Calculated properties

TbNiGa (Pnma), (100) surface, ending in Tb over Ga by r2SCAN → vacuum work function 2.72 eV
(100) Ba2Ti6O13 surface (C2/m, monoclinic), top layer half a plane of O, then Ba, from the bulk band edges by r²SCAN+U → E_vac − E_VBM 2.94 eV
(001) WOF3 surface (P2_12_12_1, orthorhombic), top layer half a plane of F, then W by r²SCAN+U → atom-projected moment m of the W atoms closest to the surface 0.05 μ_B
ZrO2 (P4_2/nmc, tetragonal), neutral oxygen-site vacancy (V_O), O-rich by r2SCAN → formation energy before relaxation 6.42 eV, change in total magnetization 0.0 μ_B